Calculated properties

According to r2SCAN, an O atom (bonded to 1 In, 1 Ga and 1 Zn; 3.71 Å from the defect) at an O vacancy (charge +2; the missing O was bonded to 3 In; nearest metals In at 2.3 Å, In at 2.5 Å, In at 2.7 Å, In at 3.2 Å and Ga at 3.5 Å) in a-InGaZnO4 (cooling rate 270 K/ps) (remark: not checked against measurements; a learned potential made the glass; without the cell's charged background, about 0.2 eV higher per unit of positive charge; with the core hole its sign may differ) has an O 1s binding energy shift without final-state effects, relative to the O average in the defect-free film of -0.36 eV and an O 1s BE shift (initial state only, same atom, defective minus pristine) of 0.11 eV.

At the r2SCAN level, an O atom (bonded to 3 In; 3.70 Å from the defect) at interstitial H (charge -1; as H on metal; nearest metals In at 1.8 Å, In at 2.0 Å, Ga at 2.4 Å, In at 2.9 Å and In at 3.5 Å) in non-crystalline In-Ga oxide of metal composition In:Ga = 3:1 (remark: not checked against measurements; a learned potential made the glass; usually not the lowest form at this charge; includes a lasting rearrangement of the glass; without the cell's charged background, about 0.2 eV higher per unit of positive charge; with the core hole its sign may differ) shows an O 1s binding energy shift without final-state effects, relative to the O average in the defect-free film of 0.05 eV and an O 1s BE shift (initial state only, same atom, defective minus pristine) of 0.16 eV.

At the r2SCAN level, an O atom (bonded to 2 In and 1 Ga; 2.60 Å from the defect) at interstitial H (charge +1; as a hydroxyl; nearest metals Zn at 2.4 Å, In at 2.4 Å, In at 2.7 Å, In at 2.8 Å and In at 3.0 Å) in amorphous In-Ga-Zn oxide (In:Ga:Zn = 4:2:3) (remark: not checked against measurements; a learned potential made the glass; without the cell's charged background, about 0.2 eV higher per unit of positive charge; with the core hole its sign may differ) shows an O 1s binding energy shift without final-state effects, relative to the O average in the defect-free film of 0.10 eV and an O 1s BE shift (initial state only, same atom, defective minus pristine) of -0.02 eV.

According to r2SCAN, an O atom (bonded to 1 In and 2 Ga; 3.34 Å from the defect) at an O vacancy holding two H (charge +2; as one H on metal and a hydroxyl; the missing O was bonded to 2 In and 1 Ga; nearest metals Ga at 1.9 Å, In at 2.3 Å, In at 2.3 Å, Ga at 3.6 Å and In at 3.7 Å) in non-crystalline In-Ga oxide of metal composition In:Ga = 1:1 (remark: not checked against measurements; a learned potential made the glass; without the cell's charged background, about 0.2 eV higher per unit of positive charge; with the core hole its sign may differ) has an O 1s binding energy shift without final-state effects, relative to the O average in the defect-free film of 0.07 eV and an O 1s BE shift (initial state only, same atom, defective minus pristine) of 0.06 eV.

At the r2SCAN level, an O atom (neighbours Ga at 1.85 Å (which has 4 O), Zn at 1.91 Å (4 O), Zn at 1.93 Å (4 O)) in non-crystalline Ga-Zn oxide of metal composition Ga:Zn = 1:5 (undefected host, quenched structure no. 2) (remark: not checked against measurements; a learned potential made the glass) shows an O 1s binding energy shift without final-state effects, relative to the O average in the defect-free film of -0.22 eV.

At the r2SCAN level, an O atom (bonded to 1 In and 2 Zn; 3.96 Å from the defect) at an O vacancy (charge +2; the missing O was bonded to 3 In; nearest metals In at 2.1 Å, In at 2.3 Å, In at 2.9 Å, Zn at 2.9 Å and Zn at 3.1 Å) in amorphous In-Zn oxide (In:Zn = 1:5) (remark: not checked against measurements; a learned potential made the glass; includes a lasting rearrangement of the glass; without the cell's charged background, about 0.2 eV higher per unit of positive charge; with the core hole its sign may differ) shows an O 1s binding energy shift without final-state effects, relative to the O average in the defect-free film of -0.72 eV and an O 1s BE shift (initial state only, same atom, defective minus pristine) of -0.15 eV.

According to r2SCAN, an O atom (bonded to 2 In, 1 Ga and 1 Zn; 2.68 Å from the defect) at interstitial H (charge +1; as a hydroxyl; nearest metals Ga at 2.3 Å, Zn at 2.4 Å, Zn at 2.5 Å, Zn at 2.6 Å and In at 3.1 Å) in amorphous In-Ga-Zn oxide (In:Ga:Zn = 1:1:2) (remark: not checked against measurements; a learned potential made the glass; without the cell's charged background, about 0.2 eV higher per unit of positive charge; with the core hole its sign may differ) has an O 1s binding energy shift without final-state effects, relative to the O average in the defect-free film of 0.16 eV and an O 1s BE shift (initial state only, same atom, defective minus pristine) of 0.08 eV.

At the r2SCAN level, an O atom (bonded to 4 In; 3.72 Å from the defect) at an O vacancy holding one H (charge +1; as H on metal; the missing O was bonded to 4 In; nearest metals In at 2.2 Å, In at 2.2 Å, In at 2.5 Å, In at 3.1 Å and Zn at 3.4 Å) in a-InGaZnO (In:Ga:Zn = 10:1:1) (remark: not checked against measurements; a learned potential made the glass; without the cell's charged background, about 0.2 eV higher per unit of positive charge; with the core hole its sign may differ) shows an O 1s binding energy shift without final-state effects, relative to the O average in the defect-free film of 0.05 eV and an O 1s BE shift (initial state only, same atom, defective minus pristine) of 0.08 eV.

According to r2SCAN, an O atom (bonded to 3 In and 1 Ga; 2.92 Å from the defect) at an O vacancy holding one H (charge -1; as H on metal; the missing O was bonded to 1 In, 1 Ga and 1 Zn; nearest metals Zn at 1.9 Å, In at 2.2 Å, Ga at 2.4 Å, Ga at 3.0 Å and Ga at 3.4 Å) in a-InGaZnO (In:Ga:Zn = 2:1:1) (remark: not checked against measurements; a learned potential made the glass; metals trap two of the electrons, and in HSE06 such forms are almost never as stable as charge +1; includes a lasting rearrangement of the glass; without the cell's charged background, about 0.2 eV higher per unit of positive charge; with the core hole its sign may differ) has an O 1s binding energy shift without final-state effects, relative to the O average in the defect-free film of 0.53 eV and an O 1s BE shift (initial state only, same atom, defective minus pristine) of 0.30 eV.

At the r2SCAN level, an O atom (bonded to 2 In and 2 Zn; 3.56 Å from the defect) at interstitial H (charge -1; as a hydroxyl; nearest metals Zn at 2.2 Å, Zn at 2.3 Å, Zn at 2.4 Å, Zn at 2.6 Å and In at 2.8 Å) in non-crystalline In-Zn oxide of metal composition In:Zn = 1:3 (remark: not checked against measurements; a learned potential made the glass; it may ionize in a larger cell; metals trap two of the electrons, and in HSE06 such forms are almost never as stable as charge +1; without the cell's charged background, about 0.2 eV higher per unit of positive charge; with the core hole its sign may differ) shows an O 1s binding energy shift without final-state effects, relative to the O average in the defect-free film of 0.26 eV and an O 1s BE shift (initial state only, same atom, defective minus pristine) of 0.18 eV.

According to r2SCAN, an O atom (bonded to 3 Ga; 2.96 Å from the defect) at interstitial H (charge -1; as a hydroxyl; nearest metals Zn at 2.5 Å, Zn at 2.5 Å, Zn at 2.5 Å, Ga at 3.2 Å and Ga at 3.2 Å) in a-InGaZnO (In:Ga:Zn = 1:2:1) (remark: not checked against measurements; a learned potential made the glass; metals trap two of the electrons, and in HSE06 such forms are almost never as stable as charge +1; includes a lasting rearrangement of the glass; without the cell's charged background, about 0.2 eV higher per unit of positive charge; with the core hole its sign may differ) has an O 1s binding energy shift without final-state effects, relative to the O average in the defect-free film of 0.72 eV and an O 1s BE shift (initial state only, same atom, defective minus pristine) of 0.18 eV.

At the r2SCAN level, an O atom (bonded to 3 Ga; to 2 Ga without the defect; 2.57 Å from the defect) at interstitial H (charge -1; as a hydroxyl; nearest metals Ga at 2.4 Å, Ga at 2.4 Å, Ga at 2.5 Å, Ga at 2.5 Å and Ga at 2.6 Å) in amorphous Ga-Zn oxide (Ga:Zn = 2:1) (remark: not checked against measurements; a learned potential made the glass; metals trap two of the electrons, and in HSE06 such forms are almost never as stable as charge +1; without the cell's charged background, about 0.2 eV higher per unit of positive charge; with the core hole its sign may differ) shows an O 1s binding energy shift without final-state effects, relative to the O average in the defect-free film of -0.56 eV and an O 1s BE shift (initial state only, same atom, defective minus pristine) of -0.73 eV.

According to r2SCAN, an O atom (bonded to 3 Ga; 3.80 Å from the defect) at an O vacancy (charge 0; the missing O was bonded to 3 Ga; nearest metals Ga at 1.2 Å, Ga at 1.9 Å, Ga at 2.5 Å, Ga at 3.3 Å and Ga at 3.4 Å) in non-crystalline Ga2O3 (remark: not checked against measurements; a learned potential made the glass; includes a lasting rearrangement of the glass; with the core hole its sign may differ) has an O 1s binding energy shift without final-state effects, relative to the O average in the defect-free film of 0.32 eV and an O 1s BE shift (initial state only, same atom, defective minus pristine) of 0.14 eV.

According to r2SCAN, an O atom (bonded to 3 In and 1 Ga; 2.52 Å from the defect) at an O vacancy holding one H (charge -1; as H on metal; the missing O was bonded to 4 In; nearest metals In at 1.8 Å, In at 2.0 Å, In at 2.6 Å, In at 2.8 Å and In at 3.4 Å) in a-InGaZnO (In:Ga:Zn = 4:1:1) (remark: not checked against measurements; a learned potential made the glass; it may ionize in a larger cell; metals trap two of the electrons, and in HSE06 such forms are almost never as stable as charge +1; without the cell's charged background, about 0.2 eV higher per unit of positive charge; with the core hole its sign may differ) has an O 1s binding energy shift without final-state effects, relative to the O average in the defect-free film of 0.32 eV and an O 1s BE shift (initial state only, same atom, defective minus pristine) of 0.15 eV.

At the r2SCAN level, an O atom (bonded to 4 Zn; 3.18 Å from the defect) at an O vacancy holding one H (charge +1; as H on metal; the missing O was bonded to 1 Ga and 2 Zn; nearest metals Ga at 1.7 Å, Zn at 1.9 Å, Zn at 2.9 Å, Ga at 3.4 Å and Zn at 3.4 Å) in a-InGaZnO (In:Ga:Zn = 1:1:4) (remark: not checked against measurements; a learned potential made the glass; without the cell's charged background, about 0.2 eV higher per unit of positive charge; with the core hole its sign may differ) shows an O 1s binding energy shift without final-state effects, relative to the O average in the defect-free film of 0.11 eV and an O 1s BE shift (initial state only, same atom, defective minus pristine) of 0.10 eV.

According to r2SCAN, an O atom (neighbours Ga at 1.85 Å (which has 4 O), Ga at 1.86 Å (4 O), Zn at 2.22 Å (4 O), Zn at 2.24 Å (4 O); 2.52 Å from the defect) at an O vacancy holding one H (charge +1; as H on metal; the missing O was bonded to 1 Ga and 3 Zn; nearest metals Ga at 1.7 Å, Zn at 2.1 Å, Zn at 2.1 Å, Zn at 2.3 Å and Ga at 3.0 Å) in amorphous In-Ga-Zn oxide (In:Ga:Zn = 1:3:2) (remark: not checked against measurements; a learned potential made the glass; without the cell's charged background, about 0.2 eV higher per unit of positive charge; with the core hole its sign may differ) has an O 1s binding energy shift without final-state effects, relative to the O average in the defect-free film of 0.63 eV and an O 1s BE shift (initial state only, same atom, defective minus pristine) of 0.58 eV.

According to r2SCAN, an O atom (bonded to 2 In and 1 Ga; 3.21 Å from the defect) at an O vacancy holding one H (charge +1; as H on metal; the missing O was bonded to 3 In and 1 Zn; nearest metals Zn at 2.0 Å, In at 2.2 Å, In at 2.5 Å, In at 2.5 Å and In at 3.6 Å) in a-InGaZnO (In:Ga:Zn = 3:1:2) (remark: not checked against measurements; a learned potential made the glass; without the cell's charged background, about 0.2 eV higher per unit of positive charge; with the core hole its sign may differ) has an O 1s binding energy shift without final-state effects, relative to the O average in the defect-free film of -0.33 eV and an O 1s BE shift (initial state only, same atom, defective minus pristine) of 0.23 eV.

According to r2SCAN, an O atom (bonded to 3 In and 1 Zn; 2.89 Å from the defect) at an O vacancy holding two H (charge 0; as two H on metals; the missing O was bonded to 2 In and 2 Zn; nearest metals In at 2.2 Å, In at 2.2 Å, Zn at 2.6 Å, Zn at 3.1 Å and In at 3.7 Å) in a-InGaZnO (In:Ga:Zn = 2:1:2) (remark: not checked against measurements; a learned potential made the glass; with the core hole its sign may differ) has an O 1s binding energy shift without final-state effects, relative to the O average in the defect-free film of -0.49 eV and an O 1s BE shift (initial state only, same atom, defective minus pristine) of -0.07 eV.

According to r2SCAN, an O atom (bonded to 1 In, 2 Ga and 1 Zn; 3.23 Å from the defect) at interstitial H (charge +1; as a hydroxyl; nearest metals Ga at 2.6 Å, In at 2.6 Å, Ga at 2.7 Å, In at 2.8 Å and In at 3.0 Å) in a-InGaZnO (In:Ga:Zn = 2:3:1) (remark: not checked against measurements; a learned potential made the glass; without the cell's charged background, about 0.2 eV higher per unit of positive charge; with the core hole its sign may differ) has an O 1s binding energy shift without final-state effects, relative to the O average in the defect-free film of 0.22 eV and an O 1s BE shift (initial state only, same atom, defective minus pristine) of 0.16 eV.

At the r2SCAN level, an O atom (bonded to 3 In and 1 Zn; 3.15 Å from the defect) at an O vacancy (charge +2; the missing O was bonded to 1 In and 3 Zn; nearest metals Zn at 2.0 Å, Zn at 2.2 Å, Zn at 2.5 Å, In at 2.6 Å and Zn at 3.4 Å) in non-crystalline In-Zn oxide of metal composition In:Zn = 1:1 (remark: not checked against measurements; a learned potential made the glass; without the cell's charged background, about 0.2 eV higher per unit of positive charge; with the core hole its sign may differ) shows an O 1s binding energy shift without final-state effects, relative to the O average in the defect-free film of 0.37 eV and an O 1s BE shift (initial state only, same atom, defective minus pristine) of -0.12 eV.